First-principles data

DFT-r2SCAN run on As substituting for Si at the (114)[1-10] symmetric tilt grain boundary in C11b MoSi2, substituting for Si 3.0 Å from the boundary plane, one solute atom per 0.81 nm² (remark: not checked against measurements) finished: bulk-to-segregation-site energy difference for the solute, substitutional in bulk MoSi2 as reference (negative = exothermic segregation) = -0.10 eV